First-principles data

Fe3O4 (Fd-3m, No. 227) was studied in GGA-PBEsol, where its density of states within about 0.4 eV of the Fermi level equals 0.860 states/eV per atom, its spin polarisation near the Fermi level equals -92.98 % and its largest spin moment on one atom equals 3.009 μB. As measured, it has an ordered moment of 3.7 μB (powder, for Fe, 298 K, B (octahedral) site, room temperature uncertain).

Within r2SCAN+D3(BJ), B2NP (P3m1, No. 156) (under 1.5 GPa) is found to have a density of states within about 0.4 eV of the Fermi level of 0.229 states/eV per atom.

Al8N5P3 (P3m1, No. 156) was studied in GGA-PBEsol, where its density of states within about 0.4 eV of the Fermi level equals 0.058 states/eV per atom.

Within GGA-PBE, Co2Si-type Ni2Ge is found to have a density of states within about 0.4 eV of the Fermi level of 0.467 states/eV per atom.

GaAuScY (F-43m, No. 216) was studied in GGA-PBEsol, where its density of states within about 0.4 eV of the Fermi level equals 0.782 states/eV per atom.

Within GGA-PBEsol, Ga4FeMgO8 (F-43m, No. 216) (under 9 GPa) (remark: doubtful) is found to have a density of states within about 0.4 eV of the Fermi level of 0.202 states/eV per atom and a spin polarisation near the Fermi level of -97.04 %.

Within GFN1-xTB (tight binding), TaMoW2Se8 (P3m1, No. 156) (under 4 GPa) is found to have a density of states within about 0.4 eV of the Fermi level of 0.286 states/eV per atom.

Bi2Lu2AsCl (P3m1, No. 156) was studied in vdW-DF-cx, where its density of states within about 0.4 eV of the Fermi level equals 0.661 states/eV per atom.

Mo2WN3 (P-3m1, No. 164) ((0001) in-plane biaxial strain of +2%) was studied in optB88-vdW, where its density of states within about 0.4 eV of the Fermi level equals 0.467 states/eV per atom.

Within GGA-PBE, MnFe2CoNi8 (P4/mmm) (-4.5% uniaxial strain along [001]) is found to have a density of states within about 0.4 eV of the Fermi level of 0.893 states/eV per atom, a spin polarisation near the Fermi level of -44.36 %, a largest spin moment on one atom of 3.101 μB, an energy relative to the unstrained cell of 11.74 meV/atom and a uniaxial stress, positive in tension of -6.860 GPa.

Cu2AgSb (P3m1, No. 156) was studied in PBE+D3(BJ), where its density of states within about 0.4 eV of the Fermi level equals 0.371 states/eV per atom.

Within DFT-LDA, Ni3Pt (R-3m, No. 166) (spin-restricted) (remark: doubtful) is found to have a density of states within about 0.4 eV of the Fermi level of 2.009 states/eV per atom.

Within DFT-LDA, MoHfV2O8 (Cmmm, No. 65) is found to have a density of states within about 0.4 eV of the Fermi level of 0.558 states/eV per atom, a spin polarisation near the Fermi level of 61.10 % and a largest spin moment on one atom of 1.285 μB.

ReMo3S5Se3 (P3m1, No. 156) was studied in DFT-LDA, where its density of states within about 0.4 eV of the Fermi level equals 0.255 states/eV per atom and its largest spin moment on one atom equals 0.000 μB.

Within optB88-vdW, Au4BeO6 (R-3m, No. 166) (keeping the BeCu4O6 lattice) (remark: doubtful) is found to have a density of states within about 0.4 eV of the Fermi level of 0.410 states/eV per atom.

Within AM05, SnGaIn10 (C2, No. 5) is found to have a density of states within about 0.4 eV of the Fermi level of 0.442 states/eV per atom.

AuCu9Sn2 (P3m1) was studied in GGA-PBE (remark: doubtful), where its density of states within about 0.4 eV of the Fermi level equals 0.330 states/eV per atom.

Within WC, ordered Ta0.5Nb0.5Ru (P4mm, No. 99) (remark: doubtful: the average over energy may be far from the value at the Fermi level itself, and can even change the other way) is found to have a density of states within about 0.4 eV of the Fermi level of 0.856 states/eV per atom.

Within GGA-PBE, VTiO4 (Pc, No. 7) is found to have a density of states within about 0.4 eV of the Fermi level of 0.346 states/eV per atom, a spin polarisation near the Fermi level of 90.04 % and a largest spin moment on one atom of 0.965 μB.

GaB5N5P (P3m1, No. 156) was studied in GGA-PBE, where its density of states within about 0.4 eV of the Fermi level equals 0.029 states/eV per atom.

Pt3Co2Si10 (I4/mmm, No. 139) was studied in r2SCAN meta-GGA, where its density of states within about 0.4 eV of the Fermi level equals 0.162 states/eV per atom.

Li2MnV3O8 (R-3m) (at 2 GPa) was studied in GGA-PBE, where its density of states within about 0.4 eV of the Fermi level equals 0.542 states/eV per atom, its spin polarisation near the Fermi level equals 59.76 % and its enthalpy relative to the R3m structure equals -5.42 meV/atom.

Ni3Pt2Co4Fe5 (P4mm, No. 99) (-1.5% [001] uniaxial strain) was studied in GGA-PBE, where its density of states within about 0.4 eV of the Fermi level equals 0.979 states/eV per atom, its spin polarisation near the Fermi level equals -57.70 %, its largest spin moment on one atom equals 2.814 μB, its energy relative to the unstrained cell equals 0.722 meV/atom and its uniaxial stress, positive in tension equals -1.278 GPa.

Ni5CoIr2Si8 (Pm, No. 6) (under 6 GPa) was studied in vdW-DF-cx, where its density of states within about 0.4 eV of the Fermi level equals 0.314 states/eV per atom.

Within MS2, KBa2Nb3O9 (P-3m1) is found to have a density of states within about 0.4 eV of the Fermi level of 0.201 states/eV per atom.

Ir3Ru4 (P3m1, No. 156) was studied in DFT-LDA, where its density of states within about 0.4 eV of the Fermi level equals 0.876 states/eV per atom.

Fe2Sr3O5I2 (I4/mmm, No. 139) was studied in PBE+D2, where its density of states within about 0.4 eV of the Fermi level equals 0.313 states/eV per atom, its spin polarisation near the Fermi level equals -24.80 % and its largest spin moment on one atom equals 3.115 μB.

Within optB88-vdW, ordered W0.75Mo0.25Si2 (C2/m, No. 12) (under 4 GPa) is found to have a density of states within about 0.4 eV of the Fermi level of 0.126 states/eV per atom.

Within vdW-DF-cx, NiSe2 (Pa-3) is found to have a density of states within about 0.4 eV of the Fermi level of 0.574 states/eV per atom.

PtMo2TiS8 (P3m1, No. 156) (+2% equibiaxial strain in (0001), other strain components zero) was studied in PBE+D3(BJ), where its density of states within about 0.4 eV of the Fermi level equals 0.320 states/eV per atom, its energy relative to the unstrained cell equals 8.601 meV/atom and its mean in-plane stress, positive in tension equals 3.908 GPa.

Within revPBE, BiGa (P4/nmm, No. 129) is found to have a density of states within about 0.4 eV of the Fermi level of 0.330 states/eV per atom.

HfTi4V2N7 (R3m) was studied in optB88-vdW, where its density of states within about 0.4 eV of the Fermi level equals 0.539 states/eV per atom.